* RuNi3Si8 (Pm-3m): MS-B86bl DOS near EF (about ±0.4 eV) 0.226 states/eV per atom
* Ca2AgAu3In2 (P-4m2): DFT-r2SCAN DOS near EF (about ±0.4 eV) 0.364 states/eV per atom, max. Γ phonon freq. (computed cell) 200.7 1/cm, enthalpy of mixing ΔH_mix from the Fm-3m end members CaAg2In and CaAu2In -4.707 meV atom⁻¹
* Lu2InSn3O6 (C2/m), -3% (010) biaxial strain: DFT-r2SCAN DOS near EF (about ±0.4 eV) 0.122 states/eV per atom, mean in-plane stress σ∥ (positive = tensile) -7.351 GPa
* ordered Ti4FeZn0.5Cd0.5 (I4/mmm), +1.5% uniaxial deformation along [001], cell otherwise fixed: HISS DOS near EF (about ±0.4 eV) 0.474 states/eV per atom, ΔE vs. the undeformed cell 1.598 meV atom⁻¹, σ (uniaxial, tension positive) 2.234 GPa
* Ti6Co4CuAg (I4/mmm): DFT-PBEsol DOS near EF (about ±0.4 eV) 1.170 states/eV per atom, spin polarisation in the vicinity of the Fermi level 13.47 %, max. Γ phonon freq. (computed cell) 312.7 1/cm, largest atomic spin magnetic moment 0.646 Bohr magnetons, enthalpy of mixing ΔH_mix from the P4/mmm end members Ti3Co2Cu and Ti3Co2Ag 19.27 meV atom⁻¹
* Ti2AlN (C2/m): DFT-HSE06 DOS near EF (about ±0.4 eV) 0.325 states/eV per atom
* NiYSe (Amm2): r²SCAN+rVV10 DOS near EF (about ±0.4 eV) 0.463 states/eV per atom
* Mo3PtS7Te (P3m1): rVV10 DOS near EF (about ±0.4 eV) 0.297 states/eV per atom
* TaNbAgCl12 (P1): HSE06+D3(BJ) (remark: doubtful: the average over energy may be far from the value at the Fermi level itself, and can even change the other way) DOS near EF (about ±0.4 eV) 0.184 states/eV per atom
* LaAgMg4In (P4/mmm): PBEsol+D3(BJ) DOS near EF (about ±0.4 eV) 0.500 states/eV per atom
* Zr2VTa (R-3m): DFT-HSE06 (remark: not the ground state) DOS near EF (about ±0.4 eV) 0.649 states/eV per atom, spin polarisation in the vicinity of the Fermi level -50.06 %, largest atomic spin magnetic moment 2.654 Bohr magnetons
* YHfP2 (C2/m): r²SCAN+SOC DOS near EF (about ±0.4 eV) 0.333 states/eV per atom